DFT results

DFT (PBEsol) run on Be3ZnTeS3 (R3m) finished: calculated density = 3.800 g/cm3, average nearest-neighbor distance = 2.193 angstrom, lattice parameter a = 7.321 angstrom, unit-cell parameter c = 8.932 angstrom, mean Te–neighbor distance (4 nearest neighbors) = 2.389 angstrom, mean S–neighbor distance (4 nearest neighbors) = 2.196 angstrom